Computed values

* In3Y3RhCuZn [P-62c]: r2SCAN meta-GGA theoretical bandgap 0.00 eV
* ZnGeO3 [Amm2]: SOGGA K0 100 GPa
* MnGa2Al6 [P-62c]: r2SCAN meta-GGA ΔEf 0.05 eV/atom
* AgFe2SbTe4 [Aem2], -2.4% biaxial strain in the (001) plane: DFT (PBEsol) maximum first-shell Fe–neighbour separation r_max 2.525 Å, out-of-plane strain normal to (001) 3.572 %